DFT results

tetragonal aluminium(II) oxide (AlO) [I4/mmm, No. 139]; WC; theoretical energy band gap 2.60 eV
RbCdIrBr4Cl2 [C2]; r2SCAN; total (electronic + ionic) dielectric constant 5.7